Computed values

formula, system, functional, net atomic charge of aluminum in the Hirshfeld scheme [e], Hirshfeld fragment charge per coordinated methyl group [e], phosphine Hirshfeld charge [e], Hirshfeld atomic spin population of aluminum, Hirshfeld spin population on each methyl ligand, Hirshfeld ρ_spin(PH₃)
gaseous AlMe2(PH3), name: dimethyl(phosphine)aluminium, ωB97X-D3(BJ), 0.23, -0.22, 0.21, 0.67, 0.07, 0.19